Calculated properties

| Compound | Case | Method | Mayer bond order for the additional inter-reactant O-C bond | Hirshfeld partial charge summed over the first reactant's atoms [e] |
|---|---|---|---|---|
| the transition state of the gas-phase addition MoO2F2 + HCHO → Mo(HCOO)(OH)F2 | singlet path, step 1 of 2 | ωB97X-D3(BJ) | 0.36 | -0.05 |